DFT results

## YPd2Al2 (P4/nmm)
DFT-r2SCAN results
Re ε_r at 633 nm wavelength: -11
absorptive part ε_2 of the complex permittivity for 633 nm light: 8.2

## Y2PO (Pmmn)
DFT-r2SCAN results
Re ε_r at 633 nm wavelength: 5.5
absorptive part ε_2 of the complex permittivity for 633 nm light: 3.0